Crystal & Space group & Case & Theory & Remark & Result \\
\hline
wurtzite AlN & P63mc & Be on Al's site next to Mg on Al's site, charge 0, spin 1, about C1 symmetry, nucleus: N with 1 Be at 1.70 Å, 2 Al at 1.92 to 1.95 Å and 1 Mg at 2.21 Å, 3.22 Å from the atom with the most spin & HSE06 & - & ¹⁴N principal hyperfine coupling constant (smallest in magnitude) -5.66 MHz; principal component of A(¹⁴N) with the second-largest magnitude -7.52 MHz; largest-magnitude principal component of the nitrogen-14 hyperfine interaction 43.1 MHz; core-polarization contribution to the ¹⁴N isotropic hyperfine coupling constant -17.3 MHz \\
m-HfO$_2$ & - & barium dopant on a hafnium site paired with a niobium dopant on a hafnium site, charge 0, spin 1/2, about C1 symmetry, nucleus: Hf with 7 O at 1.97 to 2.46 Å, 2.26 Å from the atom with the most spin & DD-PBE0 on HSE06 geometries & this charge is never the stable one & Voronoi spin population of the atom -0.013 electrons \\
clean GaAs(001)-c(4×4)α & - & reaction CCl4(g) → CCl3* + Cl* (dissociative adsorption; CCl3 goes to the As atom and Cl to the Ga atom) at the two atoms of one dimer (bare Ga and bare As), the dimer is the middle one of its block, 1.28 nm² cell & RPBE//r2SCAN+rVV10 & not checked against measurements & energy of adsorption before reaction, with negative values for bound states 0.26 eV; reaction energy with the separated reactants as the zero of energy, to the product -0.78 eV \\
rutile SnO$_2$ & - & zinc dopant on a tin site, charge 0, spin 1, about C2v symmetry, nucleus: Sn with 6 O at 2.01 to 2.08 Å, 4.71 Å from the atom with the most spin, mean of 2 alike & HSE06 & a lower, rearranged state exists & Voronoi spin population of the atom 0.000 electrons \\
the gas-phase protolysis SiHCl(OH)2 + H2O → SiH(OH)3 + HCl & - & - & transition-state theory with Eckart tunneling on CCSD(T)//ωB97X-D3(BJ) & the same calculation in ωB97M-V missed its lab check on rates & base-10 logarithm of the limiting high-pressure rate constant k$_∞$ in cm³ molecule⁻¹ s⁻¹ at 100 °C -23.8; base-10 logarithm of the limiting high-pressure rate constant k$_∞$ in cm³ molecule⁻¹ s⁻¹ at 200 °C -21.8; base-10 logarithm of the limiting high-pressure rate constant k$_∞$ in cm³ molecule⁻¹ s⁻¹ at 300 °C -20.5; base-10 logarithm of the limiting high-pressure rate constant k$_∞$ in cm³ molecule⁻¹ s⁻¹ at 400 °C -19.5 \\
amorphous SiO$_2$ with 4.1 OH/nm² & - & reaction O-H* + O-Ni(iPr-amd)* → (O)2Ni* + HiPr-amd (later ligand exchange; following O-H* + Ni(iPr-amd)2 → O-Ni(iPr-amd)* + HiPr-amd; the grafted Ni is bonded to one O of the surface; iPr-amd = N,N'-diisopropylacetamidinato), surface cell area 1.45 nm² & r2SCAN+rVV10 & may be largely strain; one patch of a glass that a learned potential made & difference in zero-point energy between the separated products and the reactant state (products minus reactant) 0.04 eV \\
polar orthorhombic (Pca21) Hf$_{0.5}$Zr$_{0.5}$O$_2$ with Mg on 6.25% of the cation sites and Ta on 12.5% of the cation sites & - & zero stress, single Hf$_{13}$Zr$_{13}$Ta$_4$Mg$_2$O$_{64}$ SQS cell, homogeneous polarization switching with polar and spacer layers interchanged & PBEsol & not checked against measurements & reaction energy of polarization switching, E$_{final}$ − E$_{initial}$, without dopant rearrangement 0.8 meV per formula unit; half of the polarisation reversal 2P_s along the c-axis 53.2 μC/cm² \\
a-In–Ga–Zn–O with cation ratio In:Ga:Zn = 2:1:3 & - & O atom (bonded to 1 In and 3 Zn; 3.07 Å from the defect) at an O vacancy holding two H (charge +2; as one H on metal and a hydroxyl; the missing O was bonded to 3 In and 1 Zn; nearest metals In at 2.0 Å, Zn at 2.3 Å, In at 2.4 Å, In at 2.8 Å and Zn at 2.8 Å) & r2SCAN & not checked against measurements; a learned potential made the glass; without the cell's charged background, about 0.2 eV higher per unit of positive charge; with the core hole its sign may differ & initial-state oxygen 1s core-electron binding energy minus its mean value in the film without defects -0.48 eV; initial-state O 1s core-level shift (CLS) from the same atom's binding energy in the pristine structure 0.18 eV \\
bare Ta(110) surface & - & ordered monolayer of the thiol C11H25NS (R-SH → RS* + ½ H2, R = 11-aminoundecyl), molecules packed at 4.35 per nm², 1 to a cell & optB88-vdW on rev-vdW-DF2 geometries & not checked against measurements & SAM formation energy per molecule vs the unfunctionalized surface and gas-phase precursor (negative if exothermic) -3.99 eV \\
β-PbF2(111) & - & ligand transfer F* + Si(CH3)4 → CH3* + SiF(CH3)3, which hands CH3 to a top Pb atom (originally bonded to 7 F), 1.35 nm² cell & ωB97M-V//r2SCAN+rVV10 & not checked against measurements; a surface atom is also pulled from its site; may include a rearrangement of the surface & reaction energy from the separated reactants to the separated products 0.80 eV; energy of the adsorbed products relative to the separated reactants, before desorption 0.24 eV; desorption energy of the gaseous reaction product 0.56 eV \\
Mo & Im$\bar{3}$m & Mo-site Ir impurity at the mixed dislocation (b = 1/2⟨111⟩, character angle 71°), Burgers vector b = 1/2⟨111⟩, ξ = ⟨111⟩, glide on (110), linear defect density of 1 per 8.1 Å & PBEsol & the same calculation in r2SCAN missed its lab check in other metals & binding energy to the dislocation (positive = attractive) 0.86 eV \\
ZrSiO$_4$ & I4$_1$/amd & phosphorus dopant on a silicon site, -2 charge state, S = 1/2, symmetry close to C1 & HSE06 & this charge is never the stable one & sum of O atomic spin populations 0.37 electrons; sum of P atomic spin populations 0.49 electrons; sum of Si atomic spin populations 0.04 electrons; sum of Zr atomic spin populations 0.10 electrons \\